Compound, Symmetry, Functional, Shear modulus [GPa], Young's modulus [GPa], lab value
Cu2Mo4O13, "P-1, triclinic", r2SCAN meta-GGA, 23, 61, -
Sr3Fe2O6, "Cc, monoclinic", r2SCAN+U, 44, 115, -
W3SeS5, "Cc, monoclinic", r2SCAN+rVV10, 42, 101, -
Sr2HfSiO6, "Fm-3m, cubic", r2SCAN meta-GGA, 125, 312, -
Cs2Zn25Te26, "P-4m2, tetragonal", r2SCAN+rVV10, 24, 60, -
Mg6Ti9N16, "P2/m, monoclinic", r2SCAN meta-GGA, 138, 337, -
W4Co15, "P63/m, hexagonal", r2SCAN meta-GGA, 109, 282, -
CuTi35N36, "P4/mmm, tetragonal", r2SCAN meta-GGA, 199, 488, -
Fe(SO4)F, "P4/n, tetragonal", r2SCAN meta-GGA, 56, 136, -
Co2Ni3Be4Si2, "Immm, orthorhombic", r2SCAN meta-GGA, 112, 278, -
BP, P63mc, r2SCAN+rVV10, 174, 391, "BP (F-43m): shear modulus = 136 GPa, Young's modulus = 324 GPa"
AlF3, "Pnma, orthorhombic", r2SCAN meta-GGA, 52, 123, -
Sc2ZrC2Bi2, "R-3m, rhombohedral", r2SCAN+D4, 32, 82, -
Ta12Au6N5, "C2/m, monoclinic", r2SCAN meta-GGA, 79, 213, -
BeAl4B2O10, "P-1, triclinic", r2SCAN meta-GGA, 169, 412, -
V5W4S, "Amm2, orthorhombic", DFT (PBEsol), 110, 287, -